Simulation summary

[RPBE//rev-vdW-DF2] the reaction MoH2(EtCp)2* → MoH2(cyclo[C(CHCH3)CHCHCHCH])(EtCp)* + H* on Mo(110) precovered with 9.1 O per nm², 1.75 nm² cell: energy of the transition state relative to the gas-phase reactant = 0.11 eV, energy of the transition state less that on the clean surface, both relative to the gas = 1.80 eV
[r2SCAN+rVV10//rev-vdW-DF2] reaction Ru(PhEt)(chd)* → Ru(chd)* + PhEt* on Ru(10-15) precovered with 5.9 O per nm², 1.69 nm² cell, PhEt: ethylbenzene, chd: 1,3-cyclohexadiene (remark: the same calculation in rev-vdW-DF2 missed its lab check on clean surfaces' barriers; the layer rearranges into a higher form than its reference, and a lower one may exist; the search may have missed a lower arrangement of the layer): energy of the transition state relative to the gas-phase reactant = -3.71 eV
[RPBE//rev-vdW-DF2] reaction Rh(EtCp)(chd)* → Rh(chd)* + (EtCp)* on Rh(111) precovered with 7.6 O per nm², 1.57 nm² cell, chd: 1,3-cyclohexadiene (remark: the layer has a lower arrangement that the search missed; counts from the reactant's rearranged layer; the top may be too high, as its layer is in a higher form than the reactant's; the search may have missed a lower arrangement of the layer; any barrier to entering the layer is left out; DFT didn't follow the whole path): energy of the transition state relative to the gas-phase reactant = 2.18 eV
[r2SCAN+rVV10//rev-vdW-DF2] the reaction Ir(acac)(CO)2* → Ir(acac)(CO)* + CO* on Ir(211) precovered with 4.4 Al per nm², 1.82 nm² cell, acac: acetylacetonate (remark: the same calculation in rev-vdW-DF2 missed its lab check on clean surfaces' barriers; only an estimate, as no saddle converged): energy of the transition state relative to the gas-phase reactant = -3.66 eV, energy of the transition state less that on the clean surface, both relative to the gas = 1.44 eV